First-principles data

Q: What does HSE06 on r2SCAN geometries give for an O atom (bonded to 2 In and 1 Zn; 3.43 Å from the defect) at interstitial H (charge -1; as H on metal; nearest metals Zn at 1.7 Å, Zn at 1.7 Å, Zn at 2.4 Å, Zn at 2.5 Å and Zn at 3.0 Å) in a-InGaZnO₄ obtained at a quenching rate of 270 K ps⁻¹ (remark: such values missed their lab check; a learned potential made the glass; usually not the lowest form at this charge)?
A: The oxygen-17 quadrupolar coupling C_Q is 5.79 MHz.